Computed values

formula  space group  case  functional  remark  enthalpy of formation [eV per atom]
ordered Sn1.5Ge1.5N4  P-6  -  revPBE  doubtful: it includes the strain energy of another functional's geometry  0.36
TiNiGeSi  Pmn21  -  MACE-MPA-0 (machine-learned potential)  -  -0.43
Hf3Si3N8  P-6  -  SevenNet-l3i5 (machine-learned potential)  -  -1.21
CdHgPCl  R3m  2D sheet, 1 monolayer  PBEsol+D3(BJ)  doubtful: it includes the strain energy of another functional's geometry  -0.12
SnSSe  P21/m  -  PBE+D3(BJ)  -  -0.46
Al6WO12  R-3  -  r2SCAN meta-GGA  doubtful: it includes the strain energy of another functional's geometry  -3.01
Y2TiNiO6  P21/c  -  DFT (PBE)  -  -2.86
NbWTe4  Cm  2D sheet, 1 monolayer  PET-OMat-S (machine-learned potential)  doubtful: it includes the strain energy of another functional's geometry  -0.27
ordered Ga0.2Al0.8Sb  Imm2  -  DFT (PBEsol)  -  -0.11
CoSb2Te4  R-3m  -  optB88-vdW  doubtful: it includes the strain energy of another functional's geometry  0.06
ordered Si0.5Ge0.5  Pmma  -  PET-OMAD-S (machine-learned potential)  -  0.01
HfSiZrTiO8  Pmm2  -  DFT (PBE)  -  -3.06